| Compound | Symmetry | Functional | Formation energy [eV per atom] |
|---|---|---|---|
| Rb<sub>2</sub>CrCl<sub>4</sub> | I4/mmm | r2SCAN | -1.93 |